{"formula": "β-Ga2O3 (010) surface without adsorbates", "case": "N atom (bonded to 2 C and Hf, and to Ga of the surface; N-C 1.47 to 1.48 Å, N-Hf 2.52 Å, N-surface Ga 1.94 Å; one of 2 alike) of intact adsorbed Hf(NMe2)4, coverage 0.73 per nm²", "xc": "r2SCAN ΔSCF on r2SCAN+rVV10 geometries", "remark": "not checked against measurements; the surface is metastable, as it has a lower form; partly dissociated, with a bond stretched by over 18%; a bond of the surface opens", "N 1s ΔBE (ref.: N bound to 2 C and 1 Hf in gaseous Hf[N(CH3)2]4) [eV]": 1.45, "ΔBE_initial(N 1s) relative to N bound to 2 C and Hf in gas-phase TDMAHf [eV]": 2.54, "final-state relaxation part of the N 1s chemical shift relative to N bonded to 2 C and one Hf in an isolated Hf(NMe2)4 molecule [eV]": -1.09}